{"formula": "amorphous InGaZnO4 of low density (4.75 g/cm³)", "case": "H atom (neighbours Zn at 1.80 Å (which has 3 O), In at 1.95 Å (5 O), Zn at 2.07 Å (3 O); nearest O at 2.66 and 2.77 Å; H at 2.17 Å) at an O vacancy holding two H (charge +1; as two H on metals; the missing O was bonded to 1 In and 3 Zn; nearest metals Zn at 1.8 Å, In at 2.0 Å, Zn at 2.1 Å, Zn at 3.0 Å and Zn at 3.1 Å)", "xc": "HSE06 on r2SCAN geometries", "remark": "a learned potential made the glass; the structure isn't a minimum in HSE06; this form is never the stable one in HSE06", "Fermi contact term of the ¹H hyperfine interaction [MHz]": 155, "A_min(¹H) (hyperfine principal value of smallest magnitude) [MHz]": 150, "middle eigenvalue of the ¹H hyperfine matrix (ordered by magnitude) [MHz]": 152, "largest-magnitude principal value of the ¹H hyperfine tensor [MHz]": 162}